Simulation summary

Compound  Symmetry  Theory  Calculated smallest direct gap [eV]
LiSiNO  R3m  r2SCANh  6.175